First-principles data

1. Cr₈Cu₇O₃₂Sb (space group P1̄): r²SCAN+U bulk modulus 56 GPa
2. Bi3SbSe6 (space group R-3m): r²SCAN+rVV10 bulk modulus 34 GPa
3. Ag₂GeHgSe₃Te (space group Cm), H at an interstitial site: a hydrogen-like model (on r²SCAN+rVV10's band mass) (remark: a hydrogen-like estimate) defect's donor level by HSE06, below the conduction-band bottom 0.01 eV, defect's deepest level by HSE06, from the nearer band edge 0.01 eV
4. In₂Ti₃Zn₂ (space group Cmmm): r2SCAN meta-GGA mean surface energy of the equilibrium shape 1.20 J/m², share of the equilibrium shape on its main form of face 31 %, flatness of the equilibrium shape 1.379, elongation of the equilibrium shape 1.02, sphericity of the equilibrium shape 0.92, formation energy of a 5 nm particle -0.018 eV per atom
5. Ge₂HoMn₆Sn₄ (space group P6/mmm), (0001) surface: RPBE surface energy 0.77 J/m2
6. AsIn₃S₃ (space group Cm): r2SCAN meta-GGA energy of formation -0.64 eV/atom
7. BaSrLa4Be2O10 (space group P21): HSE06 hybrid DFT calculated least direct gap 5.29 eV
8. Ba₂O₆TaY (space group I4/m): r2SCAN meta-GGA net moment 0.00 μB/atom
9. C₅Hf₅Ti (space group C2/m), H at an interstitial site: r2SCAN meta-GGA binding energy of one added H atom 0.58 eV, volume that one added H atom takes up -0.1 Å³, change of the cell's net moment with one H atom added 0.00 μB
10. PtS₂Y₄ (space group Cmcm): r²SCAN+rVV10 shear modulus 45 GPa, Young's modulus 116 GPa
11. CaO₆V₃ (space group P4₂/nmc): r²SCAN+U density 4.61 g/cm³, energy above competing phases 44 meV/atom, states at Fermi level 0.14 per eV per atom
12. Ag₁₆Hg₇O₃₂RuSi₈ (space group P1): r2SCAN meta-GGA (remark: the magnetic order is undecided) net moment 0.05 μB/atom
13. SnTi₅ (space group Cmmm): r2SCAN meta-GGA net moment 0.00 μB/atom
14. Fe5Pt (space group Cmmm), (101) surface: r2SCAN meta-GGA work function 3.97 eV
15. Pr2Pd21P6 (space group Fm-3m): r2SCAN meta-GGA volume 15.6 Å³/atom
16. Li2Mg6Al (space group Fmmm), (010) surface: r2SCAN meta-GGA surface energy 0.68 J/m2
17. In₈MgP₈S₈Zn₇ (space group P1): HSE06 hybrid DFT calculated band gap with spin-orbit coupling 1.72 eV, density 4.25 g/cm³, energy above competing phases 67 meV/atom
18. AgPb₁₁Sn₄Te₁₆ (space group I4/mmm): GGA-PBEsol density 7.91 g/cm³, energy above competing phases 24 meV/atom, states at Fermi level 0.34 per eV per atom
19. mu-Fe₇W₆, (0001) surface: r2SCAN meta-GGA surface energy 3.10 J/m2
20. AgGaHg₂Se₄ (space group I4̄2m), start: HSE06: GW (G₀W₀@HSE06) calculated band gap 0.72 eV
21. NTi₂Zn (space group Cmcm), (010) surface, slab: large: RPBE adsorption energy of F by RPBE -1.253 eV
22. beta-NaFeO2-type InLiSe₂: G0W0 with spin-orbit coupling calculated band gap 3.06 eV; vs experiment: band gap = 2.86 eV (orthorhombic, direct)
23. InN₂Zr₄ (space group Cmcm), Cl at an interstitial site: r2SCAN meta-GGA volume that one added Cl atom takes up 30.0 Å³, change of the cell's net moment with one Cl atom added 0.00 μB
24. cubic Na3SbSe4 (space group I-43m): r²SCAN+rVV10 elongation of the equilibrium shape 1, flatness of the equilibrium shape 1, mean surface energy of the equilibrium shape 0.333 J/m², formation energy of a 5 nm particle -0.807 eV per atom, sphericity of the equilibrium shape 0.94
25. In₁₆S₄₈Sc₁₅V (space group P1): HSE06+D3 energy of formation -1.39 eV/atom
26. CdCsLaSe₃ (space group Cmcm), neutral Se vacancy defect: r²SCAN+rVV10 change of the net moment by a vacancy 0.00 μB
27. hexagonal Dy₂O₃, start: r²SCAN: G₀W₀@r²SCAN (remark: 4f levels left out) least direct gap by G0W0 from r2SCAN 6.47 eV, excess of the least direct gap over the band gap by G0W0 from r2SCAN 0.09 eV; vs experiment: Dy2O3 (Ia-3): band gap = 5.0 eV
28. NbPd₂Te₃ (space group P2₁/m): r²SCAN+rVV10 exfoliation energy 25.2 meV/Å²
29. GaNi₆Si (space group Fm3̄m): r2SCAN meta-GGA shear modulus 108 GPa, Young's modulus 279 GPa
30. ErN₂Nb (space group R3̄m): HSE06 hybrid DFT (remark: 4f levels left out) calculated band gap 0.00 eV
31. CrRh₄₈W₁₅ (space group Fmm2): r2SCAN meta-GGA energy of formation -0.27 eV/atom
32. TaTi₅ (space group P6̄2m): r2SCAN meta-GGA volume 17.5 Å³/atom